First-principles data

## bare Cu(111), surface Cu atom (bonded to 9 Cu, and to Cl of the adsorbate; level with the adsorbate-free surface's top heavy atom; one of 6 alike) beside reacted Cl2 (split into 2 × Cl (on Cu)), coverage 1.14 per nm²
r2SCAN+rVV10 results
remark: other products may be lower
smallest bond length d(Cu–Cu): 2.47 Å
maximum Cu–Cu bond length: 2.58 Å
Cu(surface)-Cl(adsorbate) bond distance: 2.37 Å